compound  symmetry  case  functional  remark  result
single Ir atom adsorbed on the Ti(0001) surface at a biaxial tensile strain of 3%  -  -  PBEsol  -  adatom–surface-atom exchange energy -0.228 eV
InGaZnO4  P2/m, no. 10  gallium-site platinum, Ga and Zn ordered in rows, charge +2, spin 1/2, about C1 symmetry, nucleus: O with 1 Pt at 1.85 Å and 2 Zn at 2.10 to 2.13 Å, 1.85 Å from the atom with the most spin  PBEsol on HSE06 geometries  -  isotropic ¹⁷O hyperfine constant A_iso -9.49 MHz; ¹⁷O dipolar hyperfine coupling T (A∥ = a_iso + 2T) -30.8 MHz; C_Q(¹⁷O) -10.8 MHz; atomic spin population (Voronoi partitioning) 0.182 electrons
elementary step AlH2Cl* → AlHCl* + H* at the Al/Ni-terminated (110) surface of NiAl  -  -  rev-vdW-DF2  this method puts whole depositions too far uphill  reaction energy for separately adsorbed reactants and products -0.23 eV
polar Pca2_1 Hf0.5Zr0.5O2(001) slab between the (110) faces of two molybdenum electrodes shorted together  -  8 cation planes thick, ordered alloy, bcc Mo strained to fit the film, abrupt single-domain model, polarization counted from cubic fluorite, with 1/2 O added and 1/2 H added for each outermost cation at its top interface, polarized away from the top interface, planes counted from the interface that the polarization points away from  r²SCAN+rVV10  not checked against measurements  mean net Bader charge on the cations of cation layer 7 2.66 e; mean net Bader charge on the cations of cation layer 8 2.27 e
alpha-Si3N4  P31c, no. 159  silicon-site tantalum, 6c site, 4-fold coordinated by nitrogen, average site–N distance 1.74 Å  DD-RSH-CAM  -  nearest-neighbour Ta–N distance, charge state +1 1.91 Å; Ta dopant offset from the lattice site at q = +1 0.11 Å; nearest-neighbour Ta–N distance, charge state 0 1.94 Å; Ta dopant offset from the lattice site at q = 0 0.16 Å; nearest-neighbour Ta–N distance, charge state -1 1.98 Å; Ta dopant offset from the lattice site at q = -1 0.30 Å
reaction of the HF2⁻ anion with Si(OH)F2–OSiH3 (model compound for SiO2) that cleaves the Si–O linkage in water  -  explicit solvation by 3 further H2O, 1 mol dm⁻³ etchant, by an associative mechanism  PBE0-D3(BJ)/SMD//B3LYP-D4  this method missed its lab check; in ωB97M-V/SMD it lies below a neighboring minimum, so is no barrier from that side  TS3 free energy referenced to the free reactants (H transfer, 25 °C) 11.5 kJ mol⁻¹
pair of neutral Ti and V atoms in vacuum  -  lowest-energy state found, separate α and β spatial orbitals  scalar-relativistic CCSD(T)  unlike r2SCAN's  number of excess majority-spin electrons at a distance of 1.3 Å 3; number of excess majority-spin electrons at a distance of 1.4 Å 3
cleavage of the Si–N bond of the silicon nitride cluster model Si(NHSiH3)2(OH)-NHSiH3 by HCl in aqueous solution  -  3 additional explicit water molecules, 1 M preassociated etchant, associative pathway  PBE0-D3(BJ)/SMD//B3LYP-D4  this method missed its lab check  relative Gibbs energy of the pre-reactive complex (25 °C, separated reactants as zero) 1.0 kJ mol⁻¹; ΔG‡(TS1) vs. separated reactants (Si–Cl formation, 25 °C) 46.4 kJ mol⁻¹; Gibbs free energy of the intermediate (adduct) relative to the separated reactants at 25 °C 40.1 kJ mol⁻¹; ΔG of TS2 vs. separated reactants (Si–N cleavage, 25 °C) 52.7 kJ mol⁻¹; Gibbs energy ΔG of the post-reactive complex relative to the reactants at infinite separation (25 °C) 15.6 kJ mol⁻¹